formula & space group & functional & static k value \\
\hline
TaO₂I & Cmcm & r2SCAN & 84.6 \\